First-principles data

| compound | symmetry | case | theory | remark | result |
|---|---|---|---|---|---|
| α-cristobalite SiO2(101) with 4.9 single silanols per nm² | - | - | r2SCAN+rVV10 | a thin slab's edges, which may be those of its other face | VBM energy with respect to the vacuum level -8.31 eV; E_CBM (vs. vacuum) -1.59 eV |
| copper ad-atom on a single freestanding sheet of 2H-phase MoSe2 | - | - | hybrid DFT (HSE06) | the defect holds the carrier little better than the perfect sheet does; such values missed their lab check | (0/1−) level relative to the valence band maximum 2.18 eV; (0/1−) level's depth below the conduction band minimum -0.20 eV; absolute (0/-1) transition level (vacuum level = 0) -3.55 eV |
| a-GaZnO (Ga:Zn = 1:5) | - | Zn atom (neighbours O at 1.90, 1.97 and 1.99 Å; nearest metal Zn at 2.90 Å; 1.99 Å from the defect) with the most spin in its sphere at an O vacancy (charge +1; the missing O was bonded to 4 Zn; nearest metals Zn at 2.0 Å, Zn at 2.0 Å, Zn at 2.1 Å, Zn at 2.2 Å and Zn at 2.8 Å) | LAK on r2SCAN geometries | not checked against measurements; a learned potential made the glass; it may ionize in a larger cell; the isotropic part lacks core polarization; this form is never the stable one in HSE06 | ⁶⁷Zn isotropic hyperfine parameter A_iso 137 MHz; ⁶⁷Zn hyperfine coupling A_xx (smallest-magnitude principal value) 131 MHz; principal value of A(⁶⁷Zn) with the second-largest magnitude 132 MHz; ⁶⁷Zn hyperfine principal value (largest in magnitude) 149 MHz |
| an extra C atom in amorphous Ti42Si8N50 | - | in one cell, at the most stable site, with nearby atoms Si 1.84, Si 1.91, Ti 2.16, Ti 2.28, Ti 2.31, Ti 2.39 Å away | DFT (r2SCAN) | a learned potential made the glass | C Bader charge -2.60 e; approximate partial volume of C 0.8 Å3; largest displacement of any host atom (here Si) 0.76 angstrom |
| β-Si3N4(0001) with 6.0 NH2 and 6.0 NH per nm² | - | F atom (bonded to Ti; one of 2 alike) of intact adsorbed TiF4, coverage 0.67 per nm² | r2SCAN ΔSCF on r2SCAN+rVV10 geometries | its lab check passed, but had no case like this | E_B(F 1s) (adsorbate-free surface E_vac = 0, calibrated to one experimental line) 688.76 eV |
| bare Ir(111) | - | Ga atom (bonded to 3 C) of intact adsorbed GaMe3, coverage 0.98 per nm² | PBEsol ΔSCF on r2SCAN+rVV10 geometries | its lab check passed, but had no case like this; its calibration, in a metal, may not carry over; at best metastable, as a reacted form is lower; a charge-transfer final state, so the main line may lie higher | Ga 2p3/2 XPS peak position on a Fermi-referenced binding-energy scale calibrated with one measured line 1116.97 eV |
| Ru5/MoS2 monolayer, freestanding, with 1 in 16 top S atoms vacant | - | adsorption only, no surface reaction | r2SCAN+rVV10 | this method missed its lab check | energy of the heaped or upright form less the flat-lying form -1.31 eV |
| monoclinic ZrO2 | P21/c | H_i-F_O complex, defect charge 0, O site with CN = 3, host d(O–Zr) = 2.05–2.16 Å | DFT (r2SCAN) | such values missed their lab check, which had only other elements | initial-state ΔBE(Zr 3d) vs. defect-free crystal (single atom at r = 1.8 Å from defect center) 0.08 eV; initial-state ΔBE(Zr 3d) vs. defect-free crystal (single atom at r = 2.5 Å from defect center) 0.26 eV; initial-state ΔBE(Zr 3d) vs. defect-free crystal (single atom at r = 2.6 Å from defect center) 0.26 eV; initial-state ΔBE(Zr 3d) vs. defect-free crystal (single atom at r = 3.0 Å from defect center) -0.07 eV; initial-state ΔBE(Zr 3d) vs. defect-free crystal (single atom at r = 3.1 Å from defect center) 0.05 eV; initial-state ΔBE(Zr 3d) vs. defect-free crystal (single atom at r = 4.7 Å from defect center) -0.22 eV |
| *SiBr3 → *SiBr2 + *Br on Mo3Si(110) (Si-terminated) | - | - | rev-vdW-DF2 | this method missed its lab check | activation energy (E_a) relative to the adsorbed reactant state 0.19 eV |
| gas-phase reaction GaMe3(py) → GaMe3 + pyridine | - | py: pyridine | CCSD(T)//PBE0-D3(BJ) | - | enthalpy of bond dissociation at 298 K 81.7 kJ mol⁻¹ |
| ionizing electron–Pd(PF3)3 collision producing Pd(PF3)2 + PF3⁺ + 2e in the gas phase | - | - | PBE0-D3(BJ)//ωB97X-D3(BJ) | not checked against measurements | thermochemical threshold at 0 K 12.24 eV |
| the gas-phase dissociative ionization e⁻ + RhF(OH) → Rh(OH) + F⁺ + 2 e⁻ | - | - | PBE0-D3(BJ)//ωB97X-D3(BJ) | not checked against measurements | thermochemical threshold at 0 K 21.79 eV |
| amorphous HfSiO4 | - | reaction Hf-O + NH3 → Hf-NH2 + H-O of one molecule with one Hf-O bond, at one 2.16 Å bond picked as typical, with the attacked Hf bonded to 7 O, and the leaving O to 3 Hf at angles of 90° and 147° to the bond | transition-state theory on r2SCAN+rVV10 | not checked against measurements; a learned potential made the glass; other bonds change too; may be several orders of magnitude too high; the search is unsure in glasses with a metal; the attacked bond doesn't fully break; no tunnelling or back reaction | log₁₀ k_eff (effective rate per bond in s⁻¹, equilibrium with 1 bar gas, 25 °C) -21.5 |
| C15 ZrW2 | - | r2SCAN-optimized geometry | r2SCAN + Boltzmann transport with a constant mean free path | not checked against measurements | orbital magnetoresistance with the field perpendicular to the current (three-axis average, field × mean free path = 100 T nm) 0.76 %; orbital magnetoresistance with the field perpendicular to the current (three-axis average, field × mean free path = 1000 T nm) 26 %; longitudinal Lorentz-force magnetoresistance Δρ/ρ_0 (three-axis mean, B × mean free path = 100 T nm) 0.13 %; longitudinal Lorentz-force magnetoresistance Δρ/ρ_0 (three-axis mean, B × mean free path = 1000 T nm) 4.9 % |
| clean (110) surface of molybdenum | - | C atom (bonded to H and 2 C) of intact adsorbed HfCp2Me2, surface concentration Γ = 0.89 nm⁻² | PBEsol ΔSCF on r2SCAN+rVV10 geometries | its lab check passed, but had no case like this; partly dissociated, with a bond stretched by over 18%; at best metastable, as a reacted form is lower | C 1s XPS peak position on a Fermi-referenced binding-energy scale calibrated with one measured line 284.28 eV |
| wurtzite ZnO | P63mc | Sn on Zn's site next to a vacancy of Zn, charge +1, spin 1/2, about C1 symmetry, nucleus: Zn with 4 O at 1.94 to 2.00 Å, 2.0 Å from the atom with the most spin | r2SCAN on HSE06 geometries | the isotropic part lacks core polarization | isotropic hyperfine coupling constant of ⁶⁷Zn -20.4 MHz; axial hyperfine parameter b(⁶⁷Zn) (where A∥ = a + 2b) -2.44 MHz |
| In-Ga-Zn oxide (amorphous, 2:1:1 metal atomic ratio) | - | O atom (bonded to 4 In; 3.45 Å from the defect) at interstitial H (charge -1; as a hydroxyl; nearest metals In at 2.8 Å, In at 2.8 Å, In at 2.9 Å, In at 3.0 Å and In at 3.1 Å) | DFT (r2SCAN) | such values missed their lab check; a learned potential made the glass; it may ionize in a larger cell; metals trap two of the electrons, and in HSE06 such forms are almost never as stable as charge +1; includes a lasting rearrangement of the glass | ¹⁷O quadrupolar coupling constant C_Q -2.05 MHz; quadrupolar asymmetry 0.44 |
| fluorinated TiO2(110) (rutile, rearranged, with terminal F and μ-F) + 7.0 adsorbed HF per nm² | - | 1.15 nm² slab cell | r2SCAN+rVV10 | a rebuilt layer, which a real surface needn't reach; from a provisional projection; sensitive to the slab's thickness | average ICOHP of the intact Ti–O back bonds before surface modification (lifted surface Ti bonded to 2 added F) -5.23 eV; mean ICOHP after surface treatment for the intact titanium–oxygen back bonds of a lifted surface Ti attached to 2 added F -2.75 eV |
| TiSi2(111) surface reaction SiH4* → SiH3* + H* (C54 structure, Si-terminated slab, 7.3 at./nm² of preadsorbed Cl) | - | slab cell with a surface area of 1.36 nm² | harmonic transition-state theory on RPBE//rev-vdW-DF2 | the surface itself rearranges; the layer rearranges into a lower form than its reference; the layer has a lower arrangement that the search missed; counts from the reactant's rearranged layer; the top may be too high, as its layer is in a higher form than the reactant's; may include a further rebuilding of the surface; the reactant is unbound in this method, so this means little | lg(k_fwd/s⁻¹) at 200 °C 0.6; lg(k_fwd/s⁻¹) at 300 °C 2.4; lg(k_fwd/s⁻¹) at 400 °C 3.6 |
| cleavage of the Si–Si bond in the Si cluster model SiH2(SiH3)-SiH3 by aqueous NH2O⁻ | - | explicit solvation by 3 further H2O, 1 mol dm⁻³ etchant, by an associative mechanism | ωB97M-V/SMD//B3LYP-D4 | this method missed its lab check | Gibbs free energy of activation ΔG‡ at 25 °C for the greatest climb from the reactants or any previously reached minimum 62.6 kJ mol⁻¹; base-10 logarithm of the per-bond Eyring rate in s⁻¹ at 25 °C and an etchant concentration of 1 mol L⁻¹ 1.8; per-bond log_10(k_TST/L mol⁻¹ s⁻¹) at 25 °C in the dilute limit 1.8 |
| bare NiAl(110) surface | - | O atom (in CO; bonded to C) of reacted Mo(CO)6 (split into C5MoO5 (on Al and Ni) and CO (on Ni)), surface concentration Γ = 1.08 nm⁻² | r2SCAN+rVV10 | other products may be lower | length of the O–C bond 1.15 angstrom; height relative to the topmost heavy atom of the surface before adsorption 2.9 angstrom |
| reaction CoCp2* → Co(cyclo[CCHCHCHCH])(Cp)* + H* on Co/Si-terminated CoSi(100) precovered with 20.5 Co per nm² | - | slab cell with a surface area of 1.56 nm² | harmonic transition-state theory on optB88-vdW//rev-vdW-DF2 | the same calculation in rev-vdW-DF2 missed its lab check on clean surfaces' barriers; it may split as it lands; may be too fast, as any rise to the separated fragments isn't counted | lg(k_fwd/s⁻¹) at 200 °C 8.8; lg(k_fwd/s⁻¹) at 300 °C 9.5; lg(k_fwd/s⁻¹) at 400 °C 10.1 |
| InF3 + HCl → InClF2 + HF (gas-phase protonolysis) | - | - | ωB97M-V//ωB97X-D3(BJ) | - | ΔH_r(T = 298 K) -59.2 kJ mol⁻¹; reaction Gibbs energy Δ_rG at 100 °C and 1 bar -61.1 kJ mol⁻¹; reaction Gibbs energy Δ_rG at 200 °C and 1 bar -61.6 kJ mol⁻¹; reaction Gibbs energy Δ_rG at 300 °C and 1 bar -62.0 kJ mol⁻¹; reaction Gibbs energy Δ_rG at 400 °C and 1 bar -62.5 kJ mol⁻¹ |
| Ag in place of one Rh atom 0.2 Å below the Al/Rh-terminated RhAl(110) surface | - | - | r2SCAN+rVV10 on rescaled rev-vdW-DF2 geometries | the same calculation in rev-vdW-DF2 missed its lab check on pure metals | E_sub (Ag replacing Rh, solid Ag and Rh as references) 1.17 eV; solute segregation energy (zero at the corresponding site 4.3 Å deep, negative where this site is more stable) -1.56 eV |
| 4H-SiC | - | Ge_Si, 4H structure, h site of the Si sublattice, 1e20 uncharged defects per cm³, single-mode RTA at 300 K | PBEsol (partly with r2SCAN force constants) + T-matrix and Boltzmann transport | the same calculation in r2SCAN missed its lab check | phonon frequency at 50% cumulative lattice thermal conductivity 3.1 THz; phonon mean free path ℓ at which the normalised accumulated κ is 50% 970 nm |
| Sc-substituted wurtzite GaN (50% cation-site substitution) | - | film orientation (0001), -2% biaxial strain, single quasi-random Ga24Sc24N48 supercell, mono-domain | DFT (LDA) | not checked against measurements | piezoelectric coefficient e33 2.00 C/m²; piezoelectric coefficient e31 -0.66 C/m²; piezoelectric coefficient e15 -0.31 C/m²; e31,f -2.13 C/m² |
| wurtzite Al0.67Sc0.33N with Hf on 12.5% of the cation sites and compensating vacancies on 4.17% of the cation sites | - | stress-free, one quasi-random Al24Sc16Hf6N48 cell, single domain | DFT (PBEsol) | not checked against measurements | stiffness coefficient C11 262 GPa; stiffness coefficient C12 161 GPa; stiffness coefficient C13 133 GPa; stiffness coefficient C33 138 GPa; stiffness coefficient C44 110 GPa |
| amorphous In2O3 | - | O atom (bonded to 3 In; 2.46 Å from the defect) at interstitial H (charge -1; as a hydroxyl; nearest metals In at 2.6 Å, In at 2.7 Å, In at 2.7 Å, In at 3.2 Å and In at 3.2 Å) | LAK on r2SCAN geometries | such values missed their lab check; a learned potential made the glass; it may ionize in a larger cell; metals trap two of the electrons, and in HSE06 such forms are almost never as stable as charge +1; includes a lasting rearrangement of the glass | ¹⁷O quadrupolar coupling constant C_Q 2.48 MHz |
| Si–O bond cleavage in Si(OH)2F-OSiH3 (a cluster model of SiO2) by H2F3⁻ in aqueous solution | - | explicit solvation by 3 further H2O, 1 mol dm⁻³ etchant, by an associative mechanism | ωB97M-V/SMD//B3LYP-D4 | this method missed its lab check | electronic energy change on forming the reactant complex from the isolated reactants -52.6 kJ mol⁻¹; electronic energy of the Si–F bond-forming first transition state with respect to the separated reactants -45.5 kJ mol⁻¹; electronic energy change on forming the intermediate adduct from the isolated reactants -72.1 kJ mol⁻¹; ΔE_el(TS2, Si–O cleavage + 2 H transfers) vs. separated reactants -40.3 kJ mol⁻¹; electronic energy ΔE of the product complex referenced to the free reactants -64.8 kJ mol⁻¹ |
| hydroxylated (-111) surface of monoclinic HfO2 with 2.3 terminal and 2.3 bridging OH groups per nm² | - | C atom (in C2H6HfO2; bonded to 3 H and O; C-O 1.40 Å) of the adsorbed product of the step O-H* + O-Hf(OMe)3* → (O)2Hf(OMe)2* + MeOH (earlier: Hf(OMe)4 monomer binds at O-H and loses OMe as MeOH), surface concentration Γ = 0.76 nm⁻² | r2SCAN ΔSCF on r2SCAN+rVV10 geometries | not checked against measurements; the product may have lower forms | C 1s ΔBE vs. C bonded to 3 H and O in Hf(OMe)4 gas -0.16 eV; initial-state part of the C 1s shift (relative to C bonded to 3 H and O in gaseous Hf(OMe)4) 0.59 eV; final-state (screening) part of the C 1s shift (relative to C bonded to 3 H and O in gaseous Hf(OMe)4) -0.75 eV |
| acac loss from adsorbed NiO(acac), giving NiO* + acac*, on Ni(111) | - | acac: acetylacetonate | harmonic transition-state theory on RPBE//rev-vdW-DF2 | the saddle has no imaginary mode on a rigid slab; DFT didn't follow the whole path | lg(k_fwd/s⁻¹) at 200 °C 1.1; lg(k_fwd/s⁻¹) at 300 °C 3.0; lg(k_fwd/s⁻¹) at 400 °C 4.4; log10 k_b (s⁻¹ per site, unit coverages) at 300 °C 10.2 |
| Si(100)(2×1) with 0.5 ML OH and 0.5 ML H paired on each dimer, with OH confined to one side of the row | - | N atom (in C8H25N4Zr; bonded to H, 2 C and Zr; donating an H bond to O) of reacted Zr(NMe2)4 (turned into C8H25N4Zr (with H from the slab, on O)), surface concentration Γ = 0.85 nm⁻² | r2SCAN ΔSCF on r2SCAN+rVV10 geometries | its lab check passed, but had no case like this; other products may be lower | E_B(N 1s) (adsorbate-free surface E_vac = 0, calibrated to one experimental line) 404.29 eV |